Calculations on the reaction Hf(NMe2)4 → Hf(NMe2)3* + NMe2* (Hf(NMe2)4 = tetrakis(dimethylamido)hafnium) at a full inhibitor layer of 1-hexyne (bound by BuCCH → C6H9* + ½ H2; 6.3 per nm²) on clean Ru(0001) (1.57 nm² slab cell, gas phase at 10 Pa) with transition-state theory on optB88-vdW//r²SCAN+rVV10 (remark: not checked against measurements; a structure isn't fully relaxed; a surface atom is drawn up, over an unknown barrier; from a constrained structure, not a true saddle; the final products' energy is unknown; with estimated vibrations) yield a log10(net TOF / s⁻¹) at 150 °C, without competing reactions of -96.3, a log10(net TOF / s⁻¹) at 250 °C, without competing reactions of -79.2 and a log10(net TOF / s⁻¹) at 350 °C, without competing reactions of -67.5.